First-principles data

We ran r2SCAN meta-GGA on trigonal Cs3KPt2C4 (P3m1) and found that its electron effective mass is 0.38 m_e.
We ran DFT (PBEsol) on triclinic HfZrSn2O8 (P-1) and found that its electron effective mass is 0.40 m_e.
We ran DFT (PBE) on monoclinic Sn3SiS8 (C2) and found that its electron effective mass is 0.43 m_e.
When half-Heusler HfNiSi is calculated with rSCAN, the electron effective mass is 0.64 m_e.
When In4Al2P3As3 (Cm) is calculated with r2SCAN meta-GGA, the electron effective mass is 0.09 m_e.
We ran DFT (PBE) on triclinic Li3AgMg2C4O12 (P1) and found that its electron effective mass is 1.33 m_e.
When orthorhombic Sn3MgO4 (Amm2) is calculated with vdW-DF, the electron effective mass is 0.32 m_e.
We ran PBE+D3(BJ) on an ultrathin sheet of rhombohedral AsSbI6 (R3) (1-layer) and found that its electron effective mass is 0.36 m_e.
When orthorhombic Al4HfZrO10 (Amm2) is calculated with DFT (PBEsol) (remark: doubtful), the electron effective mass is 4.47 m_e.
When hexagonal WS2 (P6_3/mmc) is calculated with DFT-LDA, the electron effective mass is 0.48 m_e.
We ran r2SCAN+rVV10 on monoclinic PbGeF4 (P2_1) (remark: doubtful: it relaxed to a cell whose proportions differ from the given one's by over 8%) and found that its electron effective mass is 0.97 m_e.
We ran DFT (PBE) on MgZnCdHgSe4 (Pm) and found that its electron effective mass is 0.07 m_e.